compound & symmetry & theory & calculated band gap Eg [eV] & experimental value \\
\hline
monoclinic LuZn3Hf3F21 & C2/c & PBE0 & 9.08 & - \\
orthorhombic Zn2BeTe2Se & Cmc21 & DD-RSH-CAM with spin-orbit coupling & 2.81 & - \\
Cs3KSnO4 & Cc & DFT-HSE06 & 4.01 & - \\
V4P7 & P-4m2 & DFT-HSE06 & 0.00 & - \\
rhombohedral Mg4Si3As6Te & R3 & DD-RSH-CAM with spin-orbit coupling & 2.34 & - \\
InAs (indium arsenide) & - & HSEsol & 0.41 & band gap = 0.36 eV (cubic, 300 K) \\
monoclinic Zn5Se3Cl4 & C2/m & DFT-HSE06 & 3.28 & - \\
orthorhombic KNaLi2Mg2Si2S8 & Pca21 & DFT-HSE06 & 4.75 & - \\